Calculated properties

PbSe, sheet; GFN1-xTB (tight binding); lowest optical phonon at the zone centre (negative if imaginary): 42.68 cm⁻¹
ordered Sb2S1.5Se0.5Te, isolated sheet; PET-OMat-S (machine-learned potential); lowest optical phonon at the zone centre (negative if imaginary): 17.82 cm⁻¹
Sn3S2Se [Immm], on the lattice of Pb3S2Se; PET-OMat-S (machine-learned potential); lowest optical phonon at the zone centre (negative if imaginary): -100.2 cm⁻¹
ordered Ga0.5Al0.5Sb [R3m], +3.38% shear strain between [1-100] and [11-20]; r²SCAN; lowest optical phonon at the zone centre (negative if imaginary): 48.81 cm⁻¹
TiPd5 [F-43m]; PET-OMat-S (machine-learned potential); lowest optical phonon at the zone centre (negative if imaginary): -67.15 cm⁻¹
CoNiSn4 [P4/mmm]; RPBE; lowest optical phonon at the zone centre (negative if imaginary): 66.63 cm⁻¹
Cd6S3SeTe2 [P3m1]; Stillinger-Weber (force field); lowest optical phonon at the zone centre (negative if imaginary): 32.16 cm⁻¹
2H-tungsten diselenide, -1.2% biaxial strain in the (0001) plane; PBE+D3(BJ); lowest optical phonon at the zone centre (negative if imaginary): 27.81 cm⁻¹; mean electronic relative permittivity: 13.08
MnCd2ZnO4 [P3m1]; PET-OMat-S (machine-learned potential); lowest optical phonon at the zone centre (negative if imaginary): 42.37 cm⁻¹
MoRu2Ir2Al4 [P3m1]; PET-OMat-S (machine-learned potential); lowest optical phonon at the zone centre (negative if imaginary): 53.55 cm⁻¹
ordered Si0.5Ge0.5 [P21/m], +1.2% biaxial strain in the (001) plane; Tersoff (force field); lowest optical phonon at the zone centre (negative if imaginary): 124.8 cm⁻¹
HfWN2 [P-3m1]; PET-OMat-S (machine-learned potential); lowest optical phonon at the zone centre (negative if imaginary): 114.3 cm⁻¹
PbCaHfSnO6 [F-43m]; MACE-MPA-0+D3(BJ) (machine-learned potential); lowest optical phonon at the zone centre (negative if imaginary): -208.4 cm⁻¹
CaCdO2 [P4/mmm], +3.6% biaxial strain in the (001) plane; DFT-LDA; lowest optical phonon at the zone centre (negative if imaginary): 116.4 cm⁻¹
InGaAlP3 [P3m1]; GFN1-xTB (tight binding); lowest optical phonon at the zone centre (negative if imaginary): 50.26 cm⁻¹
ordered Hf2WSi0.5Ge0.5O8 [P-4m2]; PET-OMat-S (machine-learned potential); lowest optical phonon at the zone centre (negative if imaginary): -89.76 cm⁻¹